Simulation summary

1. Cs2SiSe3 (space group C2/m), +3.6% shear strain between [001] and [010]: PBE+D3(BJ) average electron effective mass 1.20 m_e
2. GaB2N2Sb (space group Cm): PBE+D4 average electron effective mass 0.16 m_e
3. Li2NbBiO6 (space group R-3), ε_biax = +1.5% in the (0001) plane: SCAN average electron effective mass 0.65 m_e
4. NaSb (space group P2_1/c), ε_biax = -1.6% in the (100) plane: DFT-r2SCAN average electron effective mass 0.28 m_e
5. ordered In0.5Ga0.5P0.5As0.5 (space group P-4m2), ε_biax = +1.5% in the (001) plane: LAK average electron effective mass 0.07 m_e
6. Ga3P2As (space group Imm2), uniaxial strain ε = +2.4% along [001]: DFT-r2SCAN (remark: doubtful) average electron effective mass 0.10 m_e
7. TlGaSeTe (space group P4/mbm): GLLB-SC average electron effective mass 0.49 m_e
8. alpha-sodium aluminum dioxide (space group R-3m): GLLB-SC average electron effective mass 0.45 m_e
9. GeSn2N4 (space group P2_1/m): AM05 average electron effective mass 0.14 m_e
10. SrAl2TiO6 (space group P4/mmm): DFT-r2SCAN average electron effective mass 0.99 m_e
11. ordered Sn0.625Ge0.375O (space group Imm2), ε_biax = +0.75% in the (001) plane: r²SCAN+rVV10 average electron effective mass 0.26 m_e
12. ordered Sn0.125Si0.875C (space group P3m1), ε_biax = +2.4% in the (0001) plane: DFT-PBEsol average electron effective mass 0.37 m_e
13. rhombohedral KNbO3 (space group R3m), +1% biaxial strain in the (0001) plane: DFT (LDA) average electron effective mass 0.57 m_e
14. ordered Sn0.5Ge0.25Si0.25O2 (space group Pm), ε_biax = -3% in the (001) plane: DFT-PBEsol average electron effective mass 0.27 m_e
15. spinel sodium wolframate, [111] axis strained by -4.5%, remaining dimensions unchanged: DFT-PBEsol average electron effective mass 0.52 m_e
16. ordered LiTa0.5Nb0.5O3 (space group R-3), P = 8 GPa: RPBE average electron effective mass 0.66 m_e